First-principles data

Task: estimate the r2SCAN+rVV10//rev-vdW-DF2 result for the MoO2Br2 + Al → MoO2Br + AlBr reaction with all species adsorbed on Mo(110) (remark: this method puts whole depositions too far uphill).
Answer: ΔE_rxn (species adsorbed separately) 0.32 eV

Q: What does RPBE//rev-vdW-DF2 give for SiClF* -> SiF* + Cl* on IrSi(011) with Si termination, in the b < a < c setting (remark: not checked against measurements)?
A: The ΔE_rxn (species adsorbed separately) is -0.12 eV.

Task: estimate the RPBE//rev-vdW-DF2 result for Al(CH3)2BrCl* -> Al(CH3)2Cl* + Br* on γ-TiAl(110) with Al termination (remark: this method puts whole depositions too far uphill).
Answer: ΔE_rxn (species adsorbed separately) 0.11 eV

Q: What does rev-vdW-DF2//r2SCAN+rVV10 give for the reaction Hf(OtBu)4 → Hf(OtBu)3* + OtBu* (Hf(OtBu)4 = tetrakis(tert-butoxo)hafnium) at a full inhibitor layer of acetylacetone (enol) (bound by Hacac → C5H7O2* + ½ H2; 2.5 per nm²) on clean Ru(0001) (1.57 nm² surface unit cell) (remark: not checked against measurements; the inhibitors move aside, over an unknown barrier)?
A: The ΔE, separated reactants → adsorbed products is 0.24 eV.

Q: What does r2SCAN+rVV10 give for the reaction O-H* + Ru(tmm)(CO)3 → O-Ru(CO)3(tmm·H)* (Ru(tmm)(CO)3 = tricarbonyl(trimethylenemethane)ruthenium) at a full inhibitor layer of acetylacetone (enol) (bound by Hacac + OH* → C5H7O2* + H2O; 2.8 per nm²), less one molecule per cell, on wurtzite CoO(0001) with 5.7 bridging OH per nm² (a model of cobalt's native oxide) (1.40 nm² cell) (remark: not checked against measurements; other bonds change too)?
A: The ΔE, separated reactants → adsorbed products is -0.62 eV.

Task: estimate the HSE06-D3(BJ)//r2SCAN+rVV10 result for the reaction O-H* + Hf(NMe2)4 → O-Hf(NMe2)3* + HNMe2 (Hf(NMe2)4 = tetrakis(dimethylamido)hafnium) at a full inhibitor layer of butylphosphonic acid (bound by BuPO3H2 + OH* → PC4H10O3* + H2O; 3.4 per nm²), less one molecule per cell, on amorphous TiO2 with 4.1 OH per nm² (1.46 nm² cell) (remark: not checked against measurements; one patch of a glass that a learned potential made; the reference layer relaxed to a lower form; the separated products may be too high).
Answer: net reaction energy with reactants and products at infinite separation 0.92 eV

Q: What does RPBE//rev-vdW-DF2 give for the reaction Rh(EtCp)(CO)2* → Rh(CO)2* + (EtCp)* on Rh(111) (remark: this method puts whole depositions too far uphill)?
A: The ΔE_rxn (species adsorbed separately) is -0.05 eV.

Task: estimate the rev-vdW-DF2//r2SCAN+rVV10 result for the reaction [C4H9S]* + Ru(tmm)(CO)3 → [C4H9S]Ru(tmm)(CO)2* + CO (Ru(tmm)(CO)3 = tricarbonyl(trimethylenemethane)ruthenium) at a full inhibitor layer of butanethiol (bound by BuSH + OH* → C4H9S* + H2O; 3.1 per nm²) on amorphous Ta2O5 with 4.7 OH per 100 Å² of surface (1.27 nm² surface unit cell) (remark: not checked against measurements; one patch of a glass that a learned potential made; the slab has a lower form).
Answer: ΔE, separated reactants → adsorbed products 1.10 eV and net reaction energy with reactants and products at infinite separation 1.15 eV

Task: estimate the HSE06-D3(BJ)//r2SCAN+rVV10 result for the ligand transfer F* + AlCl(CH3)2 → Cl* + AlF(CH3)2, which hands Cl to a top Hf atom (originally bonded to 5 F and 3 O) on fluorinated (-111)-oriented slab of monoclinic HfO2 with 18.3 × 10¹⁴ fluorine atoms per cm² (surface unit cell of 1.31 nm²) (remark: not checked against measurements; the ligand ends on another atom; the starting site has a lower form; the surface is metastable, as it has a lower form).
Answer: reaction energy ΔE = E(separated products) − E(separated reactants) 0.01 eV and desorption energy (E_des) of the gas-phase product 1.08 eV

Q: What does rev-vdW-DF2//r2SCAN+rVV10 give for the reaction HfCl4 → HfCl3* + Cl* on clean Cu(100) (1.01 nm² surface unit cell) (remark: not checked against measurements)?
A: The ΔE, separated reactants → adsorbed products is -0.89 eV.

Task: estimate the r2SCAN+rVV10//rev-vdW-DF2 result for the loss of one H atom from adsorbed CH3C(CH)NCHCHN to the Al/Ni-terminated NiAl(110) surface, leaving CH3C(C)NCHCHN* and H* (remark: not checked against measurements).
Answer: ΔE_rxn (species adsorbed separately) 0.10 eV

Task: estimate the r2SCAN+rVV10//rev-vdW-DF2 result for the reaction Al(N(CH3)2)2* + TaCl5* → Al(N(CH3)2)2Cl* + TaCl4* on Al-terminated Al3Ta(110) (remark: this method puts whole depositions too far uphill; the program warned about an electronic state).
Answer: ΔE_rxn (species adsorbed separately) -1.62 eV